At the PBE0 level, Na₂LaScSeS₃ (space group Pm) shows a calculated band gap of 3.55 eV.
According to DFT-HSE06, ordered Ta₀.₅Nb₀.₅C (space group P6̄) has a calculated band gap of 0.00 eV.